| compound | symmetry | system | theory | remark | result |
|---|---|---|---|---|---|
| Ni3CuAl4 | Cmmm | - | PBEsol | - | V/N 12.0 Å³ per atom |
| (010)-oriented MgLa2TiO6 surface | P2_1/c | 11.1 Å thick film | PBEsol | - | surface energy 1.17 J/m^2 |
| TiPtSSe3 | P3m1 | neutral Se vacancy (site 3 of 3), 24-atom simulation cell, with respect to the elemental phases | rev-vdW-DF2 | doubtful: it includes the strain energy of another functional's geometry | E_f 1.66 eV |
| TiNbSi4 | Amm2 | neutral Ti vacancy, periodic cell with 30 atoms | PBEsol | - | average outward breathing displacement of the defect's nearest neighbours -0.105 Å; maximum atomic displacement in the host lattice 0.178 Å |
| In3As2Sb | P3m1 | Ge at the Sb position, 1 in every 4 substituted | PBE | - | computed gap between the highest occupied and lowest unoccupied levels 0.000 eV |
| (001)-oriented Mg2ZnO3 surface | C2/m | 5.7 Å thick film | PBEsol | - | E_vac − E_VBM 5.80 eV |
| ZrSnS2Se2 | P3m1 | Bi at the Sn position, 1 in every 4 substituted | MACE-MPA-0+D3(BJ) (machine-learned potential) | - | substitutional energy 0.89 eV |
| Mo2SeTe3 | Pm | freestanding sheet, N = 2 layers | r²SCAN+rVV10 | doubtful | vacuum work function 4.95 eV |